Calculated properties

We ran PBEsol+D3(BJ) on SnGeO<sub>4</sub> (space group Cmmm) (under biaxial strain of +2% in the (001) plane, other dimensions fixed) (remark: without LO-TO splitting) and found that its top zone-centre optical mode is 731 1/cm.

When Al<sub>7</sub>As<sub>4</sub>Sb<sub>3</sub> (space group R3m) is calculated with MACE-MPA-0+D3(BJ) (machine-learned potential) (remark: without LO-TO splitting), the top zone-centre optical mode is 360 1/cm.

When Ti<sub>2</sub>RuAl (space group P4/mmm) is calculated with PET-OMat-S (machine-learned potential) (remark: without LO-TO splitting), the top zone-centre optical mode is 310 1/cm.

When ZrMoN<sub>2</sub> (space group P-3m1) is calculated with MACE-MPA-0 (machine-learned potential) (remark: without LO-TO splitting), the top zone-centre optical mode is 478 1/cm.